Computed values

rock-salt stannous selenide, -1.5% uniaxial strain along [111] by GGA-PBEsol → frequency of the lowest Γ-point optical mode (negative values denote imaginary frequencies) 36.44 cm-1
CdInMn in Pmmm by GGA-PBEsol → E_f 0.22 eV atom⁻¹